{"compound": "monoclinic LuTiO3Br(001)", "space_group": "C2/m", "system": "atoms: as cut, against: SiC", "method": "HSE06, as a correction to r²SCAN", "ionization energy (HSE06) [eV]": 7.59, "HSE06 electron affinity [eV]": 3.36}
{"compound": "monoclinic Ba3Mo2O8(20-1)", "space_group": "C2/c", "method": "r²SCAN", "valence band maximum below the vacuum level [eV]": 2.85}